Crystal, Symmetry, System, Functional, Remark, Result
CdSb2PbO6, R3, -, HLE17, -, calculated band gap 1.5 eV
K2Ag2ThS4, C2/m, -, r2SCAN+D4+SOC, -, effective mass of electrons 0.65 m_0
LiPt2Au9, P-3m1, -, HSE, -, ΔHf -0.1 eV per atom
Mg2SCl2, R-3m, -, r2SCAN+D3(BJ), -, "lowest zone-centre optic mode frequency (negative when imaginary) 100.6 cm^-1; mean κ_lat (T = 300 K) 6.253 W/m-K; κph(300 K) perpendicular to the c axis 8.811 W/m-K; mean phonon thermal conductivity κph at 300 K, excluding phonon-isotope scattering 6.395 W/m-K"
ScPtPdIn, F-43m, -2.4% biaxial strain in the (111) plane, HSE, -, density of states within about 0.2 eV of the Fermi energy 0.371 states/eV per atom; mean Fermi speed 8.407 10⁵ m/s; energy relative to the unstrained structure 17.20 meV per atom; average in-plane stress (tensile positive) -6.722 GPa
In4PAsSb2, P3m1, -, PET-OMat-S (machine-learned potential), -, "lowest zone-centre optic mode frequency (negative when imaginary) 23.92 cm^-1; mean κ_lat (T = 300 K) 6.657 W/m-K; κph(300 K) perpendicular to the c axis 7.073 W/m-K; c-axis lattice thermal conductivity at 300 K 5.823 W/m-K; mean phonon thermal conductivity κph at 300 K, excluding phonon-isotope scattering 6.676 W/m-K"
ordered Cd0.25Zn0.75O, R-3m, -, r²SCAN, doubtful, reciprocal of the direction-averaged inverse hole effective mass 0.779 m_0
LaMo2Ga2C, P4/mmm, -, HSE, -, calculated band gap 0.0 eV